First-principles data

[PET-MAD-S 1.6 (machine-learned potential)] BiHf4In [No. 65]: lowest Γ-point phonon frequency excluding acoustic modes (imaginary reported as negative) = 45.26 cm-1
[SevenNet-0 (machine-learned potential)] GeHf5Sn2Zr [No. 38], under uniaxial strain of -1.2% in the [010] direction: atomic volume = 21.6 Å3/atom